First-principles data

DFT-r2SCAN predicts that a Ga atom (with a share of the trapped electrons; neighbours O at 1.82, 1.87 and 1.94 Å; nearest metal In at 2.57 Å; 2.69 Å from the defect) at an O vacancy holding one H (charge -1; as H on metal; the missing O was bonded to 1 In, 1 Ga and 2 Zn; nearest metals Zn at 1.9 Å, Zn at 2.1 Å, In at 2.7 Å, Ga at 2.7 Å and Zn at 3.1 Å) in amorphous form of InGaZnO4 (remark: a learned potential made the glass; metals trap two of the electrons, and in HSE06 such forms are almost never as stable as charge +1) has a gain ΔNs in sphere-integrated s-state occupation, referenced to the same atom in the defect-free system of 0.07.